Computed values

Calculations on the (110) surface plane of CoAl7 in #10 (4.8 Å thick film) with GGA-PBEsol yield a work function of 4.14 eV.
With GGA-PBEsol, we obtain for the (311) surface plane of AuGe2 in #225 (3.7 Å thick film) a work function of 4.79 eV.
Calculations on the (100) surface plane of Ta2NbC3 in #12 (20.0 Å thick film) with GGA-PBEsol yield a work function of 3.73 eV.
With GGA-PBEsol, we obtain for the (010) surface plane of Ti2AlSi3 in #38 (7.2 Å thick film) a work function of 4.28 eV.